Computed values

We ran r²SCAN on LiBa5GaN3F5 in Pnma and found that its main component V_zz of the EFG tensor at Li is 0.181 ×10²¹ V/m², its asymmetry parameter η of the Li EFG tensor is 0.07, its magnitude of C_Q(Li) is 0.175 MHz, its highest ν_NQR(Li) is 0.088 MHz, its main component V_zz of the EFG tensor at Ga is 20.1 ×10²¹ V/m² and its asymmetry parameter η of the Ga EFG tensor is 0.10.